Formula  Case  Theory  Mean distance from P to 4 O neighbours (for the defect's P) [Å]  Net spin moment [μB]
alpha-quartz SiO2  phosphorus-for-silicon substitution complexed with a hafnium-for-silicon substitution, charge +1, C1 symmetry  r2SCAN  1.530  0